Computed values

monoclinic ZrO2 in P2_1/c, no. 14 (at T = 600 K) was studied in r2SCAN, where its frequency below which heat is carried in 100 nm grains (50%) equals 118 cm-1 and its frequency below which heat is carried in 100 nm grains (90%) equals 400 cm-1.

YTiSbO6 in P-31c (at 300 K) was studied in r2SCAN, where its frequency below which heat is carried in 100 nm grains (50%) equals 86 cm-1 and its frequency below which heat is carried in 100 nm grains (90%) equals 231 cm-1.

Within r2SCAN, Hf(AsO4)F in C2/m, no. 12 (at T = 600 K) is found to have a frequency below which heat is carried in 100 nm grains (50%) of 68 cm-1 and a frequency below which heat is carried in 100 nm grains (90%) of 386 cm-1.

Within r2SCAN+rVV10, NdSe2 in P21/c (at 300 K) is found to have a frequency below which heat is carried in 100 nm grains (50%) of 59 cm-1 and a frequency below which heat is carried in 100 nm grains (90%) of 128 cm-1.